DFT results

A W-on-Hf substitution neighboring an O interstitial in monoclinic hafnium(IV) oxide (P2_1/c, no. 14) (charge 0, atom: O with 1 W at 1.97 Å, 2 Hf at 2.22 to 2.28 Å and 4 O at 2.26 to 2.51 Å, part of the defect) was studied in r²SCAN ΔSCF (remark: such values missed their lab check), where its core-level O 1s binding-energy shift (relative to the mean over O's sites in the perfect crystal) equals -0.47 eV, its initial-state part of the O 1s shift (relative to the mean over O's sites in the perfect crystal) equals 0.02 eV and its final-state (screening) part of the O 1s shift (relative to the mean over O's sites in the perfect crystal) equals -0.49 eV.
Within LAK ΔSCF on r²SCAN geometries, an O atom (of a hydroxyl; neighbours Ga at 1.94 Å (which has 5 O), Zn at 2.25 Å (5 O), In at 2.39 Å (5 O); H at 0.969 Å; 0.97 Å from the defect) at an O vacancy holding two H (charge +2; as one H on metal and a hydroxyl; the missing O was bonded to 3 In and 1 Zn; nearest metals In at 2.0 Å, In at 2.3 Å, In at 2.4 Å, Zn at 2.4 Å and Zn at 3.0 Å) in InGaZnO4 with an amorphous structure (remark: a learned potential made the glass; without the cell's charged background, about 0.2 eV higher per unit of positive charge) is found to have a core-level O 1s binding-energy shift (relative to its element's mean in the defect-free film) of 2.05 eV.
An O atom (bonded to 2 Si at 1.65 to 1.66 Å with an angle of 141°; 2.1 Å from the defect's centre; 0.1 Å into the Si from the Si/SiO2 interface at the channel's upper face) at a Si dangling bond (backed by two Si and one O) with added F (charge 0; 0.2 Å into the Si from the Si/SiO2 interface at the channel's upper face) in a stack of HfO2/SiO2 on Si(001) was studied in PBEsol ΔSCF on HSE06 geometries (remark: atoms' shifts narrowly missed their lab check; one small model of the interface; includes this model's interface dipole), where its core-level O 1s binding-energy shift (relative to the mean line inside the amorphous SiO2 on the channel's upper face without the defect) equals -0.83 eV, its initial-state part of the O 1s shift (relative to the mean line inside the amorphous SiO2 on the channel's upper face without the defect) equals 0.22 eV and its final-state (screening) part of the O 1s shift (relative to the mean line inside the amorphous SiO2 on the channel's upper face without the defect) equals -1.05 eV.
Within HSE06 ΔSCF on r²SCAN geometries, a Tc-on-Al substitution in α-aluminum(III) oxide (charge -2, atom: O with 3 Al at 1.77 to 1.89 Å and 1 Tc at 2.15 Å, 2.1 Å from the defect) (remark: such values missed their lab check) is found to have a core-level O 1s binding-energy shift (relative to the perfect crystal) of -1.62 eV.
Within LAK ΔSCF on r²SCAN geometries, an O atom (bonded to 3 Hf at 2.09 to 2.33 Å and 1 Ta at 2.10 Å; 2.0 Å into the amorphous HfO2 from the electrode's outer plane) in a stack of amorphous HfO2 sandwiched between TaN(001) electrodes with 4.8 additional O atoms/nm² (remark: atoms' shifts narrowly missed their lab check; one small model of the interface; the stack has a lower, rebuilt form; the shift's zero is unsure by a few tenths of an eV) is found to have a core-level O 1s binding-energy shift (relative to the mean line 3 to 5.5 Å from the metal in the amorphous HfO2) of 0.00 eV.
An O atom (neighbours Ga at 1.86 Å (which has 4 O), Zn at 2.02 Å (4 O), Zn at 2.12 Å (4 O), Ga at 2.17 Å (4 O); 2.31 Å from the defect) at interstitial H (charge -1; as H on metal; nearest metals Ga at 1.6 Å, Zn at 1.8 Å, Zn at 2.8 Å, Ga at 2.9 Å and Ga at 2.9 Å) in amorphous Ga-Zn oxide (Ga:Zn = 1:2) was studied in HSE06 ΔSCF on r²SCAN geometries (remark: not checked against measurements; a learned potential made the glass; usually not the lowest form at this charge; without the cell's charged background, about 0.2 eV higher per unit of positive charge), where its core-level O 1s binding-energy shift (relative to its element's mean in the defect-free film) equals -0.02 eV.
An O atom (of a hydroxyl; neighbours Zn at 2.07 Å (which has 4 O), In at 2.22 Å (5 O), In at 2.32 Å (6 O); H at 0.969 Å; 0.97 Å from the defect) at interstitial H (charge -1; as a hydroxyl; nearest metals Zn at 2.4 Å, Zn at 2.5 Å, In at 2.8 Å, In at 2.9 Å and In at 2.9 Å) in amorphous In-Ga-Zn oxide (In:Ga:Zn = 2:2:1) was studied in HSE06 ΔSCF on r²SCAN geometries (remark: a learned potential made the glass; metals trap two of the electrons, and in HSE06 such forms are almost never as stable as charge +1; includes a lasting rearrangement of the glass; without the cell's charged background, about 0.2 eV higher per unit of positive charge), where its core-level O 1s binding-energy shift (relative to its element's mean in the defect-free film) equals 0.96 eV.
Within LAK ΔSCF on r²SCAN geometries, an O atom (neighbours Zn at 1.94 Å (which has 3 O), Zn at 2.00 Å (4 O), Zn at 2.00 Å (4 O), Zn at 2.09 Å (4 O); 2.35 Å from the defect) at an O vacancy (charge +2; the missing O was bonded to 4 Zn; nearest metals Zn at 2.0 Å, Zn at 2.4 Å, Zn at 2.4 Å, Zn at 2.5 Å and Zn at 3.2 Å) in amorphous ternary oxide containing indium and zinc in a mole ratio of 1 to 5 (remark: not checked against measurements; a learned potential made the glass; includes a lasting rearrangement of the glass; without the cell's charged background, about 0.2 eV higher per unit of positive charge) is found to have a core-level O 1s binding-energy shift (relative to its element's mean in the defect-free film) of 0.47 eV.
An O atom (neighbours Ga at 1.84 Å (which has 4 O), Ga at 1.92 Å (4 O), In at 2.09 Å (5 O); 2.4 Å from the defect) at an O vacancy (charge +2; the missing O was bonded to 2 In and 1 Ga; nearest metals In at 2.2 Å, In at 2.2 Å, Ga at 2.3 Å, Ga at 3.5 Å and Ga at 3.5 Å) in amorphous In-Ga oxide (In:Ga = 1:1) was studied in HSE06 ΔSCF on r²SCAN geometries (remark: not checked against measurements; a learned potential made the glass; without the cell's charged background, about 0.2 eV higher per unit of positive charge), where its core-level O 1s binding-energy shift (relative to its element's mean in the defect-free film) equals 1.11 eV.
Within r²SCAN ΔSCF on r²SCAN+rVV10 geometries, an O atom (bonded to H and C, and to Al of the surface; donating an H bond to O) of intact adsorbed acetylacetone (enol) on adsorbate-free Al (111) facet (surface coverage 0.91 nm⁻²) (remark: not checked against measurements) is found to have a core-level O 1s binding-energy shift (relative to O bonded to H and C in gaseous Hacac, after adding the adsorbate-free surface's work function) of -1.63 eV, an initial-state part of the O 1s shift (relative to O bonded to H and C in gaseous Hacac, after adding the adsorbate-free surface's work function) of 0.99 eV and a final-state (screening) part of the O 1s shift (relative to O bonded to H and C in gaseous Hacac, after adding the adsorbate-free surface's work function) of -2.62 eV.
Within PBEsol ΔSCF on HSE06 geometries, an O atom (bonded to 1 H at 0.98 Å and 1 Si at 1.61 Å with an angle of 109°; bonded to the added H; 1.3 Å into the amorphous SiO2 from the interface) at interstitial H (charge -1; 0.6 Å into the amorphous SiO2 from the interface) in a stack of SiO2/4H-SiC(1-100) interface (remark: atoms' shifts narrowly missed their lab check; one small model of the interface; the H stays a proton, with its electrons on the stack's own atoms) is found to have a core-level O 1s binding-energy shift (relative to the same atom without the defect) of -1.17 eV, an initial-state part of the O 1s shift (relative to the same atom without the defect) of -1.76 eV and a final-state (screening) part of the O 1s shift (relative to the same atom without the defect) of 0.59 eV.
An O atom (in ClMoO2; bonded to Mo) of the adsorbed product of the step MoO2Cl2 → MoO2Cl* + Cl* on clean (10-10) surface of wurtzite ZnO (surface coverage 0.75 nm⁻²) was studied in r²SCAN ΔSCF on r²SCAN+rVV10 geometries (remark: not checked against measurements; the product may have lower forms; less sure, as electrons probably drifted into a level that the hole pulls down), where its core-level O 1s binding-energy shift (relative to O bonded to Mo in gaseous MoO2Cl2) equals -1.93 eV and its final-state (screening) part of the O 1s shift (relative to O bonded to Mo in gaseous MoO2Cl2) equals -1.68 eV.
Within HSE06 ΔSCF on r²SCAN geometries, an O atom (of a hydroxyl; neighbours Zn at 2.04 Å (which has 4 O), In at 2.21 Å (6 O), In at 2.25 Å (6 O); H at 1.008 Å; 1.01 Å from the defect) at interstitial H (charge +1; as a hydroxyl; nearest metals In at 2.3 Å, Zn at 2.5 Å, In at 2.6 Å, In at 2.6 Å and In at 2.9 Å) in amorphous In-Zn oxide (In:Zn = 1:1) (remark: a learned potential made the glass; without the cell's charged background, about 0.2 eV higher per unit of positive charge) is found to have a core-level O 1s binding-energy shift (relative to its element's mean in the defect-free film) of 1.62 eV.
An O atom (in C2H5O; bonded to C, and to Si of the surface) of reacted MeCHO (turned into C2H5O (with H from the slab, on Si)) on H:Si0.5Ge0.5(100)-(2×1) with both atoms of every dimer singly H-terminated (surface coverage 0.82 nm⁻²) was studied in PBEsol ΔSCF on r²SCAN+rVV10 geometries (remark: not checked against measurements; one random arrangement of the alloy; other products may be lower), where its core-level O 1s binding-energy shift (relative to O bonded to C in gaseous MeCHO) equals -2.28 eV.
Within r²SCAN ΔSCF on HSE06 geometries, an O atom (bonded to 4 Zr at 2.18 to 2.44 Å; 2.1 Å into the amorphous ZrO2 from the interface) in a stack of a-ZrO2-coated a-Al2O3 (remark: atoms' shifts narrowly missed their lab check; one small model of the interface) is found to have a core-level O 1s binding-energy shift (relative to the mean line inside the amorphous ZrO2) of 0.10 eV.
Within r²SCAN ΔSCF on HSE06 geometries, an O atom (bonded to 2 Si at 1.61 to 1.66 Å with an angle of 133°; 5.2 Å from the defect's centre; 1.6 Å into the amorphous SiO2 from the interface) at a regular Si-Si bond with added F (charge -1; 0.4 Å into the Si from the interface) in a stack of SiO2-covered Si(001) (model #3) (remark: atoms' shifts narrowly missed their lab check; one small model of the interface; the passivant doesn't stay bonded at the defect; the named bond stays whole, and another breaks) is found to have a core-level O 1s binding-energy shift (relative to the mean line inside the amorphous SiO2 without the defect) of -1.40 eV.
Within HSE06 ΔSCF on r²SCAN geometries, N on Ge's site next to interstitial O in diamond-cubic Ge (Fd-3m) (at the measured lattice, charge -1, atom: O with 2 Ge at 1.77 to 1.81 Å, part of the defect) (remark: such values missed their lab check; one k-point can split like atoms by about 0.3 eV) is found to have a core-level O 1s binding-energy shift (relative to interstitial O at charge 0) of 0.01 eV.
Within HSE06 ΔSCF on r²SCAN geometries, the O atom (of those within 4 Å) whose 1s level changes most at an O vacancy (charge +2) in a-InGaZnO (In:Ga:Zn = 1:1:4) (remark: not checked against measurements; a learned potential made the glass; without the cell's charged background, about 0.2 eV higher per unit of positive charge; some sites include a lasting rearrangement of the glass) is found to have a core-level O 1s binding-energy shift (relative to its element's mean in the defect-free film, mean over 16 sites) of 0.38 eV, a core-level O 1s binding-energy shift (relative to its element's mean in the defect-free film, lowest of 16 sites) of -0.74 eV, a core-level O 1s binding-energy shift (relative to its element's mean in the defect-free film, highest of 16 sites) of 1.33 eV, a core-level O 1s binding-energy shift (relative to its element's mean in the defect-free film, mean over the 4 sites where it's bonded to 1 In, 1 Ga and 1 Zn) of 0.36 eV and a core-level O 1s binding-energy shift (relative to its element's mean in the defect-free film, mean over the 3 sites where it's bonded to 4 Zn) of 0.46 eV.
An O atom (bonded to 2 O, and to Rh of the surface) of intact adsorbed O3 on bare Rh(111) (coverage 1.01 per nm²) was studied in RPBE ΔSCF on r²SCAN+rVV10 geometries (remark: not checked against measurements; at best metastable, as a reacted form is lower), where its core-level O 1s binding-energy shift (relative to O bonded to 2 O in gaseous O3, after adding the adsorbate-free surface's work function) equals -9.07 eV.
Within PBEsol ΔSCF on HSE06 geometries, an O atom (bonded to 2 Si at 1.57 to 1.75 Å with an angle of 136°; 2.3 Å from the defect's centre; 3.1 Å into the amorphous SiO2 from the interface) at interstitial H (charge -1; 4.5 Å into the amorphous SiO2 from the interface) in a stack of SiO2 on Si0.5Ge0.5(001) pseudomorphic to Si (remark: atoms' shifts narrowly missed their lab check; one small model of the interface; the alloy is an ordered stand-in) is found to have a core-level O 1s binding-energy shift (relative to the mean line inside the amorphous SiO2 without the defect) of -2.54 eV, an initial-state part of the O 1s shift (relative to the mean line inside the amorphous SiO2 without the defect) of -2.20 eV and a final-state (screening) part of the O 1s shift (relative to the mean line inside the amorphous SiO2 without the defect) of -0.34 eV.
An O atom (bonded to C, and to W of the surface) of intact adsorbed CO2 on adsorbate-free W (110) facet (surface coverage 0.88 nm⁻²) was studied in PBEsol ΔSCF on r²SCAN+rVV10 geometries (remark: not checked against measurements; at best metastable, as a reacted form is lower), where its core-level O 1s binding-energy shift (relative to O bonded to C in gaseous CO2, after adding the adsorbate-free surface's work function) equals -5.63 eV.
Within LAK ΔSCF on r²SCAN geometries, an O atom (neighbours In at 2.09 Å (which has 5 O), In at 2.10 Å (5 O), In at 2.21 Å (6 O); 2.7 Å from the defect) at an O vacancy holding one H (charge +1; as H on metal; the missing O was bonded to 3 In and 1 Zn; nearest metals In at 2.1 Å, In at 2.2 Å, Zn at 2.4 Å, In at 2.8 Å and In at 3.4 Å) in a-InGaZnO (In:Ga:Zn = 10:1:1) (remark: not checked against measurements; a learned potential made the glass; without the cell's charged background, about 0.2 eV higher per unit of positive charge) is found to have a core-level O 1s binding-energy shift (relative to its element's mean in the defect-free film) of -0.20 eV.
An O atom (bonded to H and O) of intact adsorbed H2O2 on bare NiAl(110) (coverage 1.08 per nm²) was studied in RPBE ΔSCF on r²SCAN+rVV10 geometries (remark: not checked against measurements; at best metastable, as a reacted form is lower), where its core-level O 1s binding-energy shift (relative to O bonded to H and O in gaseous H2O2, after adding the adsorbate-free surface's work function) equals -4.67 eV.
Within PBEsol ΔSCF on HSE06 geometries, an O atom (bonded to 2 Si at 1.60 to 1.62 Å with an angle of 159°; 2.1 Å from the defect's centre; 2.5 Å into the amorphous SiO2 from the interface) at an O vacancy (charge 0; 0.4 Å into the amorphous SiO2 from the interface) in a stack of amorphous InGaZnO4 capped with amorphous SiO2 (model no. 2) (remark: atoms' shifts narrowly missed their lab check; one small model of the interface; includes a wider rearrangement of the stack; includes this model's interface dipole) is found to have a core-level O 1s binding-energy shift (relative to the mean line inside the amorphous InGaZnO4 without the defect) of 1.51 eV, an initial-state part of the O 1s shift (relative to the mean line inside the amorphous InGaZnO4 without the defect) of 0.05 eV and a final-state (screening) part of the O 1s shift (relative to the mean line inside the amorphous InGaZnO4 without the defect) of 1.46 eV.
Within HSE06 ΔSCF on r²SCAN geometries, an O atom (neighbours Ga at 1.83 Å (which has 4 O), In at 2.13 Å (5 O), In at 2.16 Å (5 O)) in a-InGaZnO (In:Ga:Zn = 2:1:1) (pristine, quenched model 7) (remark: not checked against measurements; a learned potential made the glass) is found to have a core-level O 1s binding-energy shift (relative to its element's mean in the defect-free film) of -0.10 eV.
Within LAK ΔSCF on r²SCAN geometries, an O atom (neighbours Ga at 1.85 Å (which has 4 O), Zn at 1.91 Å (4 O), Zn at 1.93 Å (4 O)) in amorphous ternary oxide containing gallium and zinc in a mole ratio of 1 to 5 (pristine, quenched model 2) (remark: not checked against measurements; a learned potential made the glass) is found to have a core-level O 1s binding-energy shift (relative to its element's mean in the defect-free film) of -0.10 eV.
An O atom (neighbours Zn at 2.00 Å (which has 4 O), In at 2.09 Å (5 O), In at 2.20 Å (5 O), In at 2.45 Å (6 O); 2.23 Å from the defect) at an O vacancy (charge +2; the missing O was bonded to 2 In, 1 Ga and 1 Zn; nearest metals Zn at 2.0 Å, In at 2.3 Å, In at 2.4 Å, Ga at 2.5 Å and Ga at 2.7 Å) in amorphous In-Ga-Zn oxide (In:Ga:Zn = 4:2:3) was studied in LAK ΔSCF on r²SCAN geometries (remark: not checked against measurements; a learned potential made the glass; without the cell's charged background, about 0.2 eV higher per unit of positive charge), where its core-level O 1s binding-energy shift (relative to its element's mean in the defect-free film) equals 0.17 eV.
Within r²SCAN ΔSCF on r²SCAN+rVV10 geometries, an O atom (in C9H10O2Ru; bonded to C, and to Si of the surface) of reacted RuCpEt(CO)2 (inserted into a surface Si-N bond) on amorphous Si3N4 with 4.3 NH2 and 4.3 NH per nm² (coverage 0.86 per nm²) (remark: not checked against measurements; one small patch, and a learned potential made the glass; the surface is metastable, as it has a lower form; other products may be lower) is found to have a core-level O 1s binding-energy shift (relative to O bonded to C in gaseous RuCpEt(CO)2) of -2.78 eV, an initial-state part of the O 1s shift (relative to O bonded to C in gaseous RuCpEt(CO)2) of -1.77 eV and a final-state (screening) part of the O 1s shift (relative to O bonded to C in gaseous RuCpEt(CO)2) of -1.01 eV.
Within HSE06 ΔSCF, an O atom (bonded to 2 Al at 1.80 to 1.88 Å and 1 Zn at 1.90 Å; 2.8 Å from the defect's centre; 0.1 Å into the amorphous InGaZn4O7 from the interface) at C on O's site with added H (charge +4; spin moment 1 μB; 1.6 Å into the amorphous InGaZn4O7 from the interface) in a stack of a-Al2O3-coated a-InGaZn4O7 (remark: atoms' shifts narrowly missed their lab check; one small model of the interface; the mean of any spin-split line; includes a wider rearrangement of the stack; a lower structure may be missing) is found to have a core-level O 1s binding-energy shift (relative to the same atom without the defect) of 0.55 eV.
Within PBEsol ΔSCF on r²SCAN+rVV10 geometries, an O atom (bonded to S, and to Ru of the surface; one of 2 alike) of intact adsorbed SO2 on adsorbate-free Ru (0001) facet (surface coverage 0.99 nm⁻²) (remark: not checked against measurements) is found to have a core-level O 1s binding-energy shift (relative to O bonded to S in gaseous SO2, after adding the adsorbate-free surface's work function) of -4.34 eV.
An O atom (in C4H12HfO4; bonded to C and Hf, and to Si of the surface) of reacted Hf(OMe)4 (split into C3H9HfO3 (on O) and CH3O (on Si)) on SiO2 (amorphous, 4.1 surface F per nm²) (surface coverage 0.69 nm⁻²) was studied in r²SCAN ΔSCF on r²SCAN+rVV10 geometries (remark: not checked against measurements; one small patch, and a learned potential made the glass; the surface is metastable, as it has a lower form; other products may be lower), where its core-level O 1s binding-energy shift (relative to O bonded to C and Hf in gaseous Hf(OMe)4) equals 1.98 eV, its initial-state part of the O 1s shift (relative to O bonded to C and Hf in gaseous Hf(OMe)4) equals 2.49 eV and its final-state (screening) part of the O 1s shift (relative to O bonded to C and Hf in gaseous Hf(OMe)4) equals -0.51 eV.
An O atom (neighbours Ga at 1.83 Å (which has 4 O), Zn at 1.89 Å (4 O), In at 2.05 Å (5 O)) in a-InGaZnO (In:Ga:Zn = 1:2:1) (pristine, quenched model 2) was studied in LAK ΔSCF on r²SCAN geometries (remark: not checked against measurements; a learned potential made the glass), where its core-level O 1s binding-energy shift (relative to its element's mean in the defect-free film) equals 0.04 eV.